Computed values

cubic zirconium carbide (space group Fm-3m, no. 225), vacancy-mediated In diffusion, substitutional on the Zr site, paired with V_Zr by r2SCAN (remark: not checked against measurements; a lower path may be missing; activation energies built on it missed their lab check) → migration barrier in all three dimensions 5.10 eV, peak energy of the highest impurity–vacancy exchange step, measured from the most strongly bound impurity–vacancy pair 4.70 eV
Se-doped InN (P63mc, 6.25% of N sites substituted, 2.0×10²¹ cm⁻³), periodic neutral impurities, r2SCAN lattice of the undoped host, spin-orbit coupling neglected by TASK on r2SCAN geometries (remark: not checked against measurements) → E_F relative to the CB edge (undoped host, equal number of excess electrons, jellium countercharge) 2.095 eV
the reaction H2* → 2 H* on Ru(0001) precovered with 3.9 C2H5 per nm², 1.02 nm² cell by r2SCAN+rVV10//rev-vdW-DF2 (remark: the same calculation in rev-vdW-DF2 missed its lab check on clean surfaces' barriers; any barrier to entering the layer is left out) → energy of the activated complex relative to the reactant in the gas phase -0.41 eV
Ge on Hf's site in a stack of monoclinic HfO2(010) between Mo(110) electrodes with 5.6 more O per nm², 2.8 Å from the electrode's outer plane at interface 1, at a site bonded to 7 O, 9.4×10¹³ per cm² by HSE06 (remark: one site in one model; includes another atom's leaving its site) → change in the electrode's Bader electron count caused by the defect -0.91, charge state of the Ge atom by Bader charge partitioning 1.42 e
Ti-for-Cu substitution at the Al-terminated θ-CuAl2(001)‖TiN(001) coincidence interface, 1 solute per 0.72 nm², 1:4 surface unit cell match, twist angle 0°, TiN strain 0.3% and 0.3% by r2SCAN (remark: not checked against measurements; an idealized interface, with no sites tried inside the TiN) → segregation energy at the most stable site, relative to a substitutional site in bulk CuAl2 (negative = favorable segregation) -0.44 eV
uncharged 180° DW, SnS-type monolayer GeSe, at +4% strain along the armchair axis with the other axis held, started on a row with an upper metal, two walls per 6 cells by PBEsol (remark: not checked against measurements; the wall may be at a saddle, and functionals differ widely) → σ_DW (negative if stripe domains are more stable) 58.74 meV/Å, maximum polar displacement between domain walls normalized to the single-domain value 0.86
amorphous Ga-Zn oxide (Ga:Zn = 2:1), H atom (of a hydroxyl; nearest O at 0.988 and 1.70 Å; its O has Ga at 1.90 Å (which has 3 O), Zn at 1.95 Å (4 O)) at interstitial H (charge -1; as a hydroxyl; nearest metals Ga at 2.3 Å, Zn at 2.5 Å, Ga at 2.7 Å, Zn at 2.8 Å and Ga at 2.9 Å) by HSE06 on r2SCAN geometries (remark: such values missed their lab check, which had only other elements; a learned potential made the glass; metals trap two of the electrons) → electric quadrupole coupling constant C_Q of the ²H nucleus 0.220 MHz, asymmetry parameter η of the electric field gradient tensor 0.09
bare C54-TiSi2(001), I atom (bonded to Ti, and to Ti of the surface; one of 4 alike) of intact adsorbed TiI4, coverage 0.64 per nm² by RPBE ΔSCF on r2SCAN+rVV10 geometries (remark: its lab check passed, but had no case like this; the thin slab distorts; the surface is metastable, as it has a lower form; partly dissociated, with a bond stretched by over 18%) → I 3d5/2 core-level binding energy (CLBE, Fermi-level reference, aligned to one measured peak) 619.62 eV
OH-terminated α-Al2O3(0001) with 15.3 bridging OH nm⁻², band of the bend of OH bonded to two Al (the 3rd highest in wavenumber of 3 such; 4 modes per cell) at the reacting site after the step O-H* + O-MoF5* → (O)2MoF4* + HF (earlier: MoF6 binds at O-H and loses F as HF), supercell cross-section 1.4 nm² by r2SCAN+rVV10 (remark: such values missed their lab check in r2SCAN+rVV10; the product may have lower forms) → ω_harm (intensity-weighted mean) 822 cm^-1, harmonic vibrational frequency upon H-to-D isotopic substitution 701 cm^-1
gaseous BBr3(CO), name: tribromo(carbonyl)boron by G0W0@ωB97X-D3(BJ)//ωB97X-D3(BJ) → binding energy of the occupied level numbered 7 from the HOMO, degenerate sets counted once 18.6 eV, binding energy of the occupied level numbered 8 from the HOMO, degenerate sets counted once 19.7 eV
amorphous In-Ga-Zn-O (In:Ga:Zn = 1:1:2), Ga atom (bonded to 5 O; to 4 O without the defect; 3.46 Å from the defect) at an O vacancy holding one H (charge -1; as H on metal; the missing O was bonded to 1 In, 1 Ga and 2 Zn; nearest metals In at 2.0 Å, Zn at 2.0 Å, Zn at 2.1 Å, Ga at 2.2 Å and Zn at 3.4 Å) by r2SCAN (remark: not checked against measurements; a learned potential made the glass; metals trap two of the electrons, and in HSE06 such forms are almost never as stable as charge +1; without the cell's charged background, about 0.2 eV higher per unit of positive charge; with the core hole its sign may differ) → initial-state contribution to the Ga 1s binding energy shift from the average over Ga atoms in the defect-free film -0.24 eV, initial-state chemical shift of the Ga 1s XPS binding energy from the same atom's defect-free value -0.28 eV
C (space group Fd-3m), Ge on C's site next to S on C's site, charge -1, spin 1/2, about Cs symmetry, nucleus: C with 3 C at 1.50 Å and 1 S at 1.97 Å, with the most spin by r2SCAN on HSE06 geometries (remark: in a test radical the isotropic part was over 25% off the all-electron value) → ¹³C isotropic hyperfine parameter a_iso 214 MHz, axial component b of the carbon-13 hyperfine tensor (A∥ = a + 2b) 37.9 MHz